| Crystal | Case | Method | Remark | Result |
|---|---|---|---|---|
| Mo(110) (clean) | band of the C-H stretch of CH2 bonded to three Mo (the lower in wavenumber of 2 such; one mode per cell) at the reacting site after the step Me* → CH2* + H* (earlier: Me is adsorbed alone), A$_{cell}$ = 1.1 nm² | rev-vdW-DF2 | such values missed their lab check in r2SCAN+rVV10; the product may have lower forms | harmonic wavenumber 2392 cm-1 |
| a-SiO$_2$ (4.1 OH/nm²) | band of the antisymmetric deformation of CH3 bonded to C (mixed with the scissor of CH2 bonded to two C; 2 modes per cell) at the reacting site before the step O-H* + O-Si(nPr)Cl2* → (O)2Si(nPr)Cl* + HCl (earlier: Si(nPr)Cl3 binds at O-H and loses Cl as HCl), A$_{cell}$ = 1.5 nm² | PBEsol | such values missed their lab check in r2SCAN+rVV10; one small patch, and a learned potential made the glass | harmonic wavenumber (intensity-weighted mean) 1423 cm-1 |
| a-InGaZnO$_4$ (6.9 OH/nm²) | band of the Ga-O stretch of O bonded to Ga and Mo (mixed with the Mo-O stretch of O bonded to Ga and Mo; one mode per cell) at the reacting site before the step O-H* + O-MoO2Cl* → (O)2MoO2* + HCl (earlier: MoO2Cl2 binds at O-H and loses Cl as HCl), A$_{cell}$ = 1.2 nm² | r2SCAN+rVV10 | such values missed their lab check in r2SCAN+rVV10; one small patch, and a learned potential made the glass; less sure, as it couples to atoms that were held | harmonic wavenumber 484 cm-1; harmonic wavenumber with D in place of H 479 cm-1 |
| a-HfO$_2$ (6.7 OH/nm²) | band of the O-H stretch of OH bonded to two Hf (one mode per cell) at the reacting site before the step O-H* + HfCl4 → O-HfCl3* + HCl, A$_{cell}$ = 1.2 nm² | PBEsol | such values missed their lab check in r2SCAN+rVV10; one small patch, and a learned potential made the glass | harmonic wavenumber 3693 cm-1 |
| Rh(111) (clean) | band of the antisymmetric deformation of CH3 bonded to two Rh (the lower in wavenumber of 2 such; one mode per cell) at the reacting site after the step OMe* → O* + CH3* (earlier: OMe is adsorbed alone), A$_{cell}$ = 1.0 nm² | PBEsol | such values missed their lab check in r2SCAN+rVV10; the product may have lower forms | harmonic wavenumber 1152 cm-1 |
| β-Si$_3$N$_4$(10$\bar{1}$0) functionalized with NH$_2$ at 4.5/nm² and NH at 4.5/nm² | band of the Si-C stretch of CH3 bonded to Si (mixed with the rock of CH3 bonded to Si; 3 modes per cell) at the reacting site after the step N-H* + SiMe3(NMe2) → N-SiMe3* + HNMe2, A$_{cell}$ = 1.3 nm² | r2SCAN+rVV10 | such values missed their lab check in r2SCAN+rVV10; the product may have lower forms | harmonic wavenumber (intensity-weighted mean) 680 cm-1; harmonic wavenumber with D in place of H 598 cm-1 |
| clean h-La$_2$O$_3$(0001) surface | band of the antisymmetric Mo-O stretch of O bonded to La and Mo (2 modes per cell) at the reacting site after the step MoO2Cl2 → MoO2Cl* + Cl*, A$_{cell}$ = 1.2 nm² | rev-vdW-DF2 | such values missed their lab check in r2SCAN+rVV10; the product may have lower forms | harmonic wavenumber (intensity-weighted mean) 815 cm-1 |
| Ru(0001) (clean) | band of the C-H stretch of CH bonded to two C and Ru (the lower in wavenumber of 2 such; 4 modes per cell) at the reacting site after the step RuCp2 → Ru(C5H5)* + C5H5*, A$_{cell}$ = 1.0 nm² | PBEsol | such values missed their lab check in r2SCAN+rVV10; the product may have lower forms | harmonic wavenumber (intensity-weighted mean) 3086 cm-1 |